We ran B3PW91 on Cd$_5$HgS$_2$Se$_4$ (P1) (remark: doubtful: it includes the strain energy of another functional's geometry) and found that its enthalpy of mixing ΔH$_{mix}$ from the Cc end members Cd$_3$SSe$_2$ and Hg$_3$SSe$_2$ is 3.421 meV atom⁻¹.
When CdHg5S2Se4 (P1) is calculated with r²SCAN, the enthalpy of mixing ΔH$_{mix}$ from the Cc end members Cd$_3$SSe$_2$ and Hg$_3$SSe$_2$ is 0.255 meV atom⁻¹.